First-principles data

Q: What does HSE06@PBE give for 1T-hafnium disulfide (P-3m1) (+0.8% biaxial strain in the (0001) plane)?
A: The calculated energy band gap is 1.81 eV.
In the lab, HfS2 (P-3m1) shows a band gap of 1.96 eV (n-type).

Task: estimate the HSE06@PBE result for indium gallium aluminum oxide (InGa2AlO6) (Cm).
Answer: calculated energy band gap 3.27 eV

Task: estimate the PBE result for titanium tungsten oxide (TiWO5) (Cc) (+2.4% biaxial strain in the (100) plane).
Answer: calculated energy band gap 2.35 eV

Task: estimate the HSE06 result for titanium disulfide (TiS2) (Pca21).
Answer: calculated energy band gap 1.08 eV
Measurements on TiS2 (P-3m1) find a band gap of 0.2 eV (approximate, degenerate semiconductor).

Task: estimate the HSE06@PBE result for HfGeO4 (Cmmm).
Answer: calculated energy band gap 3.43 eV

Q: What does PBE give for molybdenum palladium germanide (MoPdGe) (P-62m) (-3% biaxial strain in the (10-10) plane)?
A: The calculated energy band gap is 0.00 eV.

Task: estimate the GW (G0W0 from PBE) result for titanium dioxide (TiO2) (P42/nmc).
Answer: calculated energy band gap 3.87 eV
In experiments on TiO2 (anatase, I41/amd), the band gap is 3.23 eV.

Q: What does PBEsol give for Ge2SiN4 (Cc) (+1.2% biaxial strain in the (001) plane)?
A: The calculated energy band gap is 2.34 eV.

Q: What does PBE give for BaAlSiH (P3m1)?
A: The calculated energy band gap is 0.72 eV.

Q: What does PBE give for the Ti-Zr-Al compound TiZr2Al (R-3m) (+0.8% uniaxial strain along [11-20])?
A: The calculated energy band gap is 0.00 eV.

Q: What does PBEsol+D3(BJ) give for cadmium sulfide (CdS) (P-6m2)?
A: The calculated energy band gap is 0.00 eV.
In the lab, CdS (wurtzite, P63mc) shows a band gap of 2.53 eV (300 K).

Task: estimate the PBEsol result for AsGa4P2Sb (I-4) (+1.6% biaxial strain in the (110) plane).
Answer: calculated energy band gap 0.47 eV

Q: What does rSCAN give for Ac2ZnSn (Fm-3m) (+0.5% biaxial strain in the (001) plane)?
A: The calculated energy band gap is 0.00 eV.

Task: estimate the PBE result for the Ru-Rh compound RuRh (P2/m).
Answer: calculated energy band gap 0.00 eV

Q: What does PBE give for WPO5 (Pnma) (+1% biaxial strain in the (001) plane, other dimensions held)?
A: The calculated energy band gap is 0.00 eV.

Q: What does HSE06@PBE give for zinc metagermanate ilmenite?
A: The calculated energy band gap is 4.27 eV.

Q: What does HSE06 give for barium strontium titanium oxide (BaSr2Ti3O9) (P-3m1) (+1.5% biaxial strain in the (0001) plane)?
A: The calculated energy band gap is 3.11 eV.

Q: What does r2SCAN+SOC give for AsBiGaIn (R3m)?
A: The calculated energy band gap is 0.00 eV.

Task: estimate the PBEsol result for the Rh-Cu compound RhCu2 (P-3m1).
Answer: calculated energy band gap 0.00 eV

Task: estimate the HSE06@PBE result for C2SiZr (P3m1) (remark: doubtful: the step to a band edge, which was taken from another method's bands, may not hold here).
Answer: calculated energy band gap 0.76 eV

Q: What does TPSS give for niobium chromium silicide (NbCrSi) (P-62m)?
A: The calculated energy band gap is 0.00 eV.

Q: What does PBEsol give for a two-dimensional (2D) nanosheet of Cl2NbSSe?
A: The calculated energy band gap is 1.44 eV.

Q: What does r2SCAN give for GeSiSn2 (P-4m2) (+1% uniaxial strain along [110])?
A: The calculated energy band gap is 0.21 eV.

Q: What does HSE06@PBE give for In3GaAl2N6 (P3m1) (+0.5% biaxial strain in the (10-10) plane)?
A: The calculated energy band gap is 1.17 eV.